{"formula": "lautite (CuAsS)", "case": "(010) surface, 7.5 Å thick layer", "xc": "RPBE", "D(E) averaged from about 0.2 eV below to about 0.2 eV above EF [states/eV per atom]": 0.340}
{"formula": "CdPSe3", "sg": "R-3, no. 148", "case": "2D sheet, thickness 1 layer", "xc": "LDA", "me* [m_0]": 0.16}
{"formula": "1T-tin diselenide", "case": "2D sheet, 5 monolayers", "xc": "PBE+D3(BJ)", "directional harmonic mean hole mass ⟨1/mh*⟩⁻¹ [m_0]": 1.111}
{"formula": "indium gallium selenide (InGaSe2)", "sg": "P63mc, no. 186", "case": "Hg incorporated on the Ga sublattice, (0001)-oriented, in-plane biaxial strain of -1.5%, 1 of 8 sites doped", "xc": "PBE+D3(BJ)", "a [Å]": 3.831, "lattice parameter c [Å]": 16.40, "average of the 4 shortest interatomic distances from the doping site [Å]": 2.683, "volume change per atom [%]": -1.273}